crystal; space group; system; method; lowest optical-branch frequency at the BZ center (negative for an imaginary mode) [cm⁻¹]
CdSiSb2; P3m1; -; PET-MAD-S 1.6 (machine-learned potential); 36.88
CuAu-I ordered In0.5Ga0.5As; -; -; DFT (PBE); 59.51
carbon; -; 2D slab, +1.2% equibiaxial in-plane strain; DFT (PBE); 875.5
scrutinyite-type tin dioxide; -; (010) plane strained biaxially by +1%; DFT (PBEsol); 133.6
WSeTe; -; 2D slab, +1% equibiaxial in-plane strain; DFT (PBE); 137.0
hexagonal W3AgS3; P63/m; -; PET-MAD-S 1.6 (machine-learned potential); 32.64
fluorite-type cobalt disilicide; Fm-3m; (001) plane strained biaxially by -1.6%; vdW-DF2; 268.0
Cs2InYBr6; Fm-3m; on the lattice of Cs2NaYBr6; r2SCAN+SOC; -39.50